BEEF-vdW gives a ZnP₂(010) slab in #33 (10.2 Å film) (remark: doubtful: it includes the strain energy of another functional's geometry) a surface energy σ of 1.13 J/m2.